Sb on S's site in free-standing monolayer 1T-PtS2 by HSE06 (remark: such sites, shapes and spins missed their lab check) → distance from the Sb atom to its nearest neighbour, Pt (charge +1) 2.68 Å, Bader charge of the Sb atom (charge +1) 0.84 e, net spin moment (charge 0) 1 μB, distance from the Sb atom to its nearest neighbour, Pt (charge 0) 2.60 Å, Bader charge of the Sb atom (charge 0) 0.78 e, net spin moment (charge -1) 0.0 μB